orthorhombic H5 Rb1 Si1 [Ima2]; r²SCAN; VB1–VB2 splitting: 0.34 eV
orthorhombic Cd1 F1 H1 O1 [P212121]; r²SCAN; VB1–VB2 splitting: 0.00 eV
rhombohedral Cl8 Na3 Pb1 Tl3 [R-3m]; r2SCAN+rVV10; VB1–VB2 splitting: 0.04 eV
LiCu3HfSe4 [P-43m]; r²SCAN; VB1–VB2 splitting: 0.00 eV
rhombohedral O15 Sr5 Ti4 Zr1 [R-3m]; r²SCAN; VB1–VB2 splitting: 0.01 eV
tetragonal Ca1 Cl4 Rb1 Tl1 [I4mm]; r2SCAN+rVV10; VB1–VB2 splitting: 0.15 eV
B2 CaO; r²SCAN; VB1–VB2 splitting: 1.94 eV
cubic Fr2 I6 La1 Tl1 [Fm-3m]; r2SCAN+rVV10; VB1–VB2 splitting: 0.70 eV
orthorhombic As1 Bi1 La2 O6 [Cmc21]; r²SCAN; VB1–VB2 splitting: 0.14 eV
Li2SrTa2O7 [Cmcm]; r²SCAN; VB1–VB2 splitting: 0.00 eV
monoclinic C10H10F4N3NbO [Cc]; r2SCAN+rVV10; VB1–VB2 splitting: 0.00 eV
orthorhombic Cu1 S4 Tl1 Tm2 [Cmcm]; r²SCAN; VB1–VB2 splitting: 0.00 eV
orthorhombic Cs1 Li1 O3 Th1 [Cmcm]; r²SCAN; VB1–VB2 splitting: 0.19 eV
orthorhombic Cr1 N4 Sr3 [Pbca]; r²SCAN; VB1–VB2 splitting: 0.00 eV
hexagonal P3 Pr1 Zn3 [P63/mmc]; r²SCAN; VB1–VB2 splitting: 0.00 eV
TlSrTaS4 [P21/m]; r2SCAN+rVV10; VB1–VB2 splitting: 0.03 eV